Calculated properties

Q: What does hybrid DFT (HSE06) give for the point defect Al_Si in tetragonal HfSiO4 (I41/amd) (remark: the carriers may be the host's own; a charge may not be stable; the host's gap may be too narrow; not checked against measurements)?
A: The (+1/0) CTL above the VBM is 0.21 eV and the (+1/0) CTL below the CBM is 7.03 eV.

Q: What does HSE06 ΔSCF on r²SCAN+rVV10 geometries give for an N atom (in FN; bonded to F, and to Si and Ge of the surface) of reacted NF3 (split into FN (on Ge and Si), F (on Si) and F (on Ge)) on Si0.5Ge0.5(100)-p(2×2) (clean, asymmetric-dimer model) (coverage 0.82 per nm²) (remark: not checked against measurements; one random arrangement of the alloy; other products may be lower; less sure, as electrons probably drifted into a level that the hole pulls down)?
A: The N 1s XPS peak shift in binding energy, referenced to N with 3 bonded F neighbours in NF3 vapour is -10.59 eV.